DFT results

Q: What does RPBE ΔSCF on r2SCAN+rVV10 geometries give for a surface Mo atom (bonded to 10 Mo, and to 3 C of the adsorbate; level with the adsorbate-free surface's top heavy atom) beside intact adsorbed PhSH on bare Mo(110) (coverage 0.89 per nm²) (remark: its lab check passed, but had no case like this; at best metastable, as a reacted form is lower)?
A: The Fermi-referenced Mo 3d5/2 XPS binding energy calibrated to a single measured peak is 227.70 eV and the Mo 3d5/2 core-level shift with respect to the substrate line is -0.20 eV.